Computed values

| Formula | Symmetry | Method | Result |
|---|---|---|---|
| hexagonal Ta7Co3B8 | P6/mmm, No. 191 | DFT (PBE) | cell parameter a 8.146 Å; lattice constant c 3.399 Å |
| cubic MoCl6 | Im-3m, No. 229 | r2SCAN+rVV10 | cell parameter a 7.780 Å; volumetric mass density 2.177 g cm⁻³; average nearest-neighbor distance 2.290 Å |